Computed values

Calculations on In5N3P2 in R3m with HSE yield a calculated electronic band gap of 0.00 eV. With GGA-PBEsol, we obtain for Zn4InAlO7 in P63/mmc a calculated electronic band gap of 1.25 eV. Calculations on K2TeI2Br2 in Pmmn with DSH yield a calculated electronic band gap of 3.49 eV. Calculations on hexagonal Sc-Au-Sn compound ScAuSn in P6_3/mmc with WC yield a calculated electronic band gap of 0.00 eV. With GGA-PBEsol, we obtain for monoclinic Ti4B2SnPb in P2/m a calculated electronic band gap of 0.00 eV. With HSEsol, we obtain for rhombohedral lithium azide in R-3m a calculated electronic band gap of 4.82 eV. Calculations on Co2InAg3Al4 in Amm2 with PBEsol+DMFT yield a calculated electronic band gap of 0.00 eV. With PBEsol+DMFT, we obtain for trigonal Ti3TaTl2C2 (titanium tantalum thallium carbide) in P3m1 (under an applied pressure of 6 GPa) a calculated electronic band gap of 0.00 eV. With HSE, we obtain for CoRh6Ag in P4/mmm (remark: not the ground state) a calculated electronic band gap of 0.00 eV. With LDA, we obtain for tetragonal indium mononitride in P4_2/mnm ((001) in-plane biaxial strain of -1.5%, no out-of-plane cell relaxation) a calculated electronic band gap of 0.00 eV. When unstrained InN (P63mc) is measured, the band gap is 0.68 eV (300 K, direct). Calculations on monoclinic HfVPt2Se8 (hafnium vanadium platinum selenide) in P2/m (AFM, alternating (100) planes) with HSE06+D3(BJ) yield a calculated electronic band gap of 0.00 eV. With HLE17, we obtain for tetragonal Sr2FeAsO6 in I4/m (without spin polarization) a calculated electronic band gap of 0.00 eV.